Computed values

| formula | space group | case | theory | result |
|---|---|---|---|---|
| niobium phosphide (NbP) | #109 | biaxial ε_∥ = +0.5%, (100) plane | PET-MAD-S 1.6 (machine-learned potential) | minimum optical phonon frequency ω_min at the Γ point (imaginary modes negative) 174.9 cm-1 |
| NbNi3 | #59 | -3% biaxial (001) strain at constant perpendicular cell length | GGA-PBEsol | average DOS within approximately ±0.2 eV of the Fermi level 0.620 states/eV per atom |
| Ba2Cu2VO5 | #65 | - | r2SCAN meta-GGA | magnetization M 0.28 μB/atom |
| TiVO4 | #119 | +1.5% biaxial (001) strain at constant perpendicular cell length | DFT-LDA | average nearest-neighbour interatomic distance 1.914 Å; min. Ti–1NN distance 1.930 Å; first-shell Ti bond distance (max.) 1.987 Å |